DFT results

Ba3Si3F2 [Cmcm]; r2SCAN meta-GGA; magnetic moment 0.00 Bohr magnetons per atom
LaRhGa3 [Cmcm]; r2SCAN meta-GGA; magnetic moment 0.00 Bohr magnetons per atom
KF3 [Pnnm]; r2SCAN meta-GGA; magnetic moment 0.00 Bohr magnetons per atom
Cr2SeCl2 [P-3m1]; r²SCAN+rVV10; magnetic moment 0.00 Bohr magnetons per atom
BaHfAs2O6 [P-3m1]; DFT (PBEsol); magnetic moment 0.00 Bohr magnetons per atom
SrPb3GeSe5 [Cm]; r²SCAN+rVV10; magnetic moment 0.00 Bohr magnetons per atom
SrGe2B2O8 [Pnma]; r2SCAN meta-GGA; magnetic moment 0.00 Bohr magnetons per atom
Cs2KWO3F3 [R3m]; r2SCAN meta-GGA; magnetic moment 0.00 Bohr magnetons per atom
NH4AgMoS4 [I-4]; r²SCAN+rVV10; magnetic moment 0.00 Bohr magnetons per atom
K4SbTe7 [P-4m2]; r²SCAN+rVV10; magnetic moment 0.01 Bohr magnetons per atom
CsInSiS4 [I222]; r²SCAN+rVV10; magnetic moment 0.00 Bohr magnetons per atom
Cs2KSb [F-43m]; r2SCAN meta-GGA; magnetic moment 0.00 Bohr magnetons per atom
Zr3C2 [C2/c]; r2SCAN meta-GGA; magnetic moment 0.00 Bohr magnetons per atom
CaAlTeBr3 [P3m1]; r2SCAN meta-GGA; magnetic moment 0.00 Bohr magnetons per atom
Cs2TeO3 [P-3]; r2SCAN meta-GGA; magnetic moment 0.00 Bohr magnetons per atom
SrBiI [I4/mmm]; r²SCAN+rVV10; magnetic moment 0.00 Bohr magnetons per atom
ZnV2O6 [R3]; r²SCAN+rVV10; magnetic moment 0.00 Bohr magnetons per atom
BiGeTe [P4/nmm]; r2SCAN meta-GGA; magnetic moment 0.00 Bohr magnetons per atom
NaAgWSe4 [I222]; rev-vdW-DF2; magnetic moment 0.00 Bohr magnetons per atom
(NO)(BrF4) [I4cm]; r²SCAN+D4; magnetic moment 0.00 Bohr magnetons per atom
SrMg2In2N4 [Cm]; r2SCAN meta-GGA; magnetic moment 0.00 Bohr magnetons per atom
ordered AsTe0.75S0.25 [C2/c]; r²SCAN+rVV10; magnetic moment 0.00 Bohr magnetons per atom
BaTiS3 [P63mc]; r2SCAN meta-GGA; magnetic moment 0.00 Bohr magnetons per atom
Sc2Ni12P7 [P-6]; r2SCAN meta-GGA; magnetic moment 0.00 Bohr magnetons per atom
CaCo2Si2 [I4/mmm]; r²SCAN+rVV10; magnetic moment 0.00 Bohr magnetons per atom
LiRuAs [P4/nmm]; r2SCAN meta-GGA; magnetic moment 0.00 Bohr magnetons per atom
BaPtSb [P63/mmc]; r2SCAN meta-GGA; magnetic moment 0.00 Bohr magnetons per atom
Ca7NiGe [P-6m2]; DFT (PBEsol); magnetic moment 0.00 Bohr magnetons per atom
CeS2 [Fm-3m]; r2SCAN meta-GGA; magnetic moment 0.00 Bohr magnetons per atom
Au2CdIn2 [P63/mmc]; r2SCAN meta-GGA; magnetic moment 0.00 Bohr magnetons per atom
PaNi5H [F-43m]; r2SCAN meta-GGA; magnetic moment 0.00 Bohr magnetons per atom
KYGe4 [R-3m]; r2SCAN meta-GGA; magnetic moment 0.00 Bohr magnetons per atom